Computed values

Q: What does mBEEF give for phosphorus substituting for carbon in tetragonal HfZrCN in No. 119 (1 in 8) (remark: doubtful: it includes the strain energy of another functional's geometry)?
A: The substitution energy is 1.48 eV.

Q: What does DFT (r2SCAN) give for trigonal WMoSi$_{2}$C$_{4}$(11-20) surface in No. 156 (6.2 Å film)?
A: The mean distance to the nearest neighbour is 1.873 Å, the distance between the film's outermost nuclei is 5.119 Å and the shortest distance between two atoms is 1.764 Å.

Task: estimate the DFT (r2SCAN) result for tantalum substituting for barium in cubic BaSi$_{2}$ in No. 212 (12.5% Ta).
Answer: calculated gap between filled and empty levels 0.000 eV

Q: What does hybrid DFT (HSE06) give for aluminum substituting for silicon in hexagonal Ti$_{6}$GaSi in No. 187 (1 in 6)?
A: The density of states within about 0.4 eV of the Fermi level is 0.482 states/eV per atom.

Task: estimate the DFT (PBEsol) result for Bi2SbTe in R-3m.
Answer: elastic constant C13 50.31 GPa, elastic constant C33 54.89 GPa, elastic constant C44 37.84 GPa, Poisson's ratio (Hill average) 0.362, longitudinal speed of sound in a polycrystal 2.986 km/s and transverse speed of sound in a polycrystal 1.390 km/s

Q: What does rev-vdW-DF2 give for P substituting for Se (site 2 of 4) in TaMo4S6Se4 in Cm (1 in 8)?
A: The density of states within about 0.4 eV of the Fermi level is 0.316 states/eV per atom.

Task: estimate the hybrid DFT (HSE06) result for monoclinic MgCdZn$_{2}$O$_{4}$ in No. 10.
Answer: calculated widest gap near the Fermi level 2.269 eV and calculated gap between filled and empty levels 2.269 eV

Task: estimate the DFT (PBEsol) result for a neutral W vacancy (site 2 of 8) in Ta3NbW8 in P3m1 (36-atom cell, from the pure elements).
Answer: defect formation energy 4.76 eV

Task: estimate the DFT (r2SCAN) result for aluminum substituting for magnesium in orthorhombic MgCdSeTe in No. 24 (10% Al).
Answer: lattice constant a 6.283 Å, lattice constant b 6.287 Å, lattice constant c 12.52 Å, mean distance from the doped site to its 4 nearest neighbours 2.551 Å and change in volume per atom 0.166 %

Q: What does hybrid DFT (HSE06) give for tetragonal SrNiSiN(100) surface in No. 129 (5.6 Å film)?
A: The work function is 3.16 eV.

Q: What does MS-B86bl give for a neutral calcium vacancy in monoclinic K$_{3}$CaHP$_{2}$O$_{8}$ in No. 12 (60-atom cell, from the pure elements) (remark: doubtful: it includes the strain energy of another functional's geometry)?
A: The defect formation energy is 9.35 eV.

Task: estimate the DFT (r2SCAN) result for the (11-20) surface of LaAu2In in P63/mmc (12.0 Å film).
Answer: density of states within about 0.2 eV of the Fermi level 0.658 states/eV per atom

Q: What does DFT (r2SCAN) give for tetragonal Li$_{4}$IrO$_{4}$ in No. 87 (remark: not the ground state)?
A: The largest spin moment on one atom is 1.470 μB.

Q: What does MACE-MPA-0 (machine-learned potential) give for L12 Fe$_{3}$Ni?
A: The volume is 11.6 Å³ per atom.

Q: What does WC give for triclinic Cu$_{4}$Hg$_{2}$Ge$_{2}$Te$_{7}$S in No. 1?
A: The calculated band gap is 0.00 eV.

Q: What does DFT (PBEsol) give for Hf4MnFe3 in P4/mmm?
A: The density of states within about 0.4 eV of the Fermi level is 0.662 states/eV per atom, the spin polarisation near the Fermi level is -14.93 % and the largest spin moment on one atom is 0.452 μB.

Q: What does r2SCAN+D3(BJ)-ATM+SOC give for lanthanum substituting for yttrium (next to 6 Zn) in hexagonal YZnSn in No. 194 (1 in 12) (remark: doubtful: it includes the strain energy of another functional's geometry)?
A: The substitution energy is 0.06 eV.

Q: What does hybrid DFT (HSE06) give for the (10-10) surface of ZrPtSi in P63mc (3.6 Å film)?
A: The density of states within about 0.2 eV of the Fermi level is 0.956 states/eV per atom.

Task: estimate the hybrid DFT (HSE06) result for a neutral silicon vacancy (next to 8 Mo, 1 Ta and 1 V) in monoclinic TaVMo$_{8}$Si$_{6}$ in No. 5 (32-atom cell).
Answer: density of states within about 0.4 eV of the Fermi level 0.483 states/eV per atom

Task: estimate the rev-vdW-DF2 result for a neutral barium vacancy in monoclinic Ba$_{2}$Bi$_{2}$O$_{2}$Te$_{3}$ in No. 12 (27-atom cell, from the pure elements) (remark: doubtful: it includes the strain energy of another functional's geometry).
Answer: defect formation energy 6.72 eV

Q: What does HSE06+D3(BJ) give for chlorine substituting for selenium (site 1 of 4) in trigonal In$_{3}$Ga$_{3}$S$_{2}$Se$_{4}$ in No. 156 (1 in 12)?
A: The calculated gap between filled and empty levels is 0.000 eV.

Task: estimate the rMS-RPBEl result for trigonal BaZn$_{2}$Sb$_{2}$ in No. 164 (remark: doubtful: it includes the strain energy of another functional's geometry).
Answer: energy of formation -0.49 eV per atom

Q: What does DFT (r2SCAN) give for lanthanum substituting for barium in cubic Ba$_{2}$ZnReO$_{6}$ in No. 225 (1 in 8)?
A: The lattice constant a is 8.077 Å, the mean distance from the doped site to its 12 nearest neighbours is 2.763 Å and the change in volume per atom is -0.867 %.

Q: What does DFT (r2SCAN) give for triclinic Tl$_{5}$In$_{3}$Zr$_{2}$Te$_{8}$ in No. 1?
A: The density is 6.976 g/cm³, the mean distance to the nearest neighbour is 3.026 Å, the lattice constant a is 7.679 Å, the lattice constant b is 8.654 Å, the lattice constant c is 9.914 Å and the mean distance from Tl to its 4 nearest neighbours is 3.329 Å.